{"compound": "SnGe2Te3", "space_group": "P-3m1", "system": "+1% biaxial strain in the (0001) plane", "method": "PET-OMat-S (machine-learned potential)", "energy relative to the unstrained cell [meV/atom]": 1.027, "mean in-plane stress, positive in tension [GPa]": 0.565}
{"compound": "BrCl3Cu4", "space_group": "P3m1", "system": "uniaxial strain ε = -1.2% along [1-100]", "method": "GFN1-xTB (tight binding)", "energy relative to the unstrained cell [meV/atom]": 0.360, "uniaxial stress, positive in tension [GPa]": -0.435}